According to LDA, tetragonal (P42/nmc) HfO2 with K on 6.25% of the cation sites and compensating vacancies on 4.69% of the O sites (stress-free, one quasi-random Hf30K2O61 cell) (remark: not checked against measurements; the tetragonal cell is distorted, and is tetragonal only on average) has a shortest edge of the pseudocubic cell of 5.046 Å, a middle edge of the pseudocubic cell of 5.053 Å and a longest edge of the pseudocubic cell of 5.090 Å.
According to r2SCAN, antipolar orthorhombic (Pbca) HfO2 with Ti on 12.5% of the cation sites (clamped to the polar phase's (111) plane at +2% biaxial strain, in its own lowest orientation, one quasi-random Hf28Ti4O64 cell) (remark: not checked against measurements) has a shortest edge of the pseudocubic cell of 5.017 Å, a middle edge of the pseudocubic cell of 5.073 Å and a longest edge of the pseudocubic cell of 5.255 Å.
According to r2SCAN+rVV10, tetragonal (P42/nmc) HfO2 doped with Ca on 3.12% of the cation sites, with compensating vacancies on 1.56% and uncompensated vacancies on 3.12% of the O sites (cell and ions relaxed to zero stress, single Hf31CaO61 SQS cell) (remark: not checked against measurements; the tetragonal cell is distorted, and is tetragonal only on average) has a shortest edge of the pseudocubic cell of 5.056 Å, a middle edge of the pseudocubic cell of 5.065 Å and a longest edge of the pseudocubic cell of 5.158 Å.
According to r2SCAN, Pbca ZrO2 with 6.25% Sc cation-site substitution, 1.56% compensating O-site vacancies and 3.12% uncompensated O-site vacancies (cell and ions relaxed to zero stress, single Zr30Sc2O61 SQS cell) (remark: not checked against measurements) has a shortest edge of the pseudocubic cell of 5.046 Å, a middle edge of the pseudocubic cell of 5.089 Å and a longest edge of the pseudocubic cell of 5.255 Å.
According to PBEsol, orthorhombic antipolar Hf0.5Zr0.5O2 (space group No. 61, Pbca) containing sodium on 6.25% of its cation sites and charge-balancing oxygen vacancies on 4.69% of its O sites (cell and ions relaxed to zero stress, single Hf15Zr15Na2O61 SQS cell) (remark: not checked against measurements) has a shortest edge of the pseudocubic cell of 5.004 Å, a middle edge of the pseudocubic cell of 5.109 Å and a longest edge of the pseudocubic cell of 5.226 Å.
At the r2SCAN+rVV10 level, Sr/Ta co-doped orthorhombic Pbcn HfO2 with 6.25% Sr and 12.5% Ta on the cation sites (cell and ions relaxed to zero stress, single Hf26Ta4Sr2O64 SQS cell) (remark: not checked against measurements) shows a shortest edge of the pseudocubic cell of 4.940 Å, a middle edge of the pseudocubic cell of 5.197 Å and a longest edge of the pseudocubic cell of 5.647 Å.
According to r2SCAN+rVV10, orthorhombic antipolar ZrO2 (space group No. 61, Pbca) containing lanthanum on 12.5% and tungsten on 6.25% of its cation sites (cell and ions relaxed to zero stress, single Zr26La4W2O64 SQS cell) (remark: not checked against measurements) has a shortest edge of the pseudocubic cell of 5.115 Å, a middle edge of the pseudocubic cell of 5.153 Å and a longest edge of the pseudocubic cell of 5.320 Å.
At the LDA level, orthorhombic antipolar HfO2 (space group No. 61, Pbca) containing calcium on 6.25% and tungsten on 6.25% of its cation sites (cell and ions relaxed to zero stress, single Hf28Ca2W2O64 SQS cell) (remark: not checked against measurements) shows a shortest edge of the pseudocubic cell of 4.957 Å, a middle edge of the pseudocubic cell of 5.012 Å and a longest edge of the pseudocubic cell of 5.175 Å.